Computed values

Formula; Space group; System; Theory; Remark; Engineering shear strain γm corresponding to the stress maximum [%]
CuI; F4̄3m; pure shear stress on the (111) plane in the [11̄0] direction; RPBE; "not checked against measurements; another distortion may set in much earlier"; 29.8
Re; P6₃/mmc; pure shear stress on the (0001) plane in the [11̄00] direction; DFT (PBEsol); "not checked against measurements; in r2SCAN the structure is unstable, or nearly so, even before it's strained; earlier instabilities weren't tested"; 8.3
Co; P6₃/mmc; pure shear stress on the (101̄0) plane in the [1̄21̄0] direction; r2SCAN meta-GGA; "not checked against measurements; the functionals may not fail in the same way; this functional wrongly puts hcp cobalt above fcc, which may make its peak early"; 4.9
Pt₂Si; I4/mmm; pure shear stress on the (011) plane in the [111̄] direction; r2SCAN meta-GGA; "not checked against measurements; the crystal gives way abruptly"; 5.2
Ru2Al3; I4/mmm; Os2Al3-type structure, in shear on (001) along [010], other stresses relaxed; DFT (PBEsol); not checked against measurements; 22.8
Fe; Im3̄m; pure shear stress on the (112) plane in the [111̄] direction; r2SCAN meta-GGA; "not checked against measurements; functionals differ widely for this metal; in PBEsol an instability sets in before the peak"; 35
Ni2Si; Pnma; Co2Si-type structure, axes b < a < c, in shear on (101) along [010], other stresses relaxed; RPBE; not checked against measurements; 18.8
RuSi; Pm-3m; in shear on (112) along [11-1], other stresses relaxed; RPBE; "not checked against measurements; in r2SCAN an instability sets in before the peak"; 24.5
Mo3Al; Pm-3n; Cr3Si-type structure, in shear on (001) along [110], other stresses relaxed; DFT (PBEsol); not checked against measurements; 31.5
Pd₂Si; P6̄2m; Fe₂P-type phase, under pure shear stress on (011̄0) along [0001]; r2SCAN meta-GGA; "not checked against measurements; in r2SCAN an instability sets in before the peak"; 16.7
PtAl₂; Fm3̄m; fluorite, sheared on the (111) plane in the [112̄] direction, all other stresses relaxed to zero; RPBE; "not checked against measurements; in r2SCAN an instability sets in before the peak"; 31.5
AlP; F4̄3m; pure shear stress on the (111) plane in the [11̄0] direction; DFT (PBEsol); not checked against measurements; 28
CdSe; F4̄3m; pure shear stress on the (111) plane in the [112̄] direction; DFT (PBEsol); "not checked against measurements; another distortion may set in much earlier"; 43.8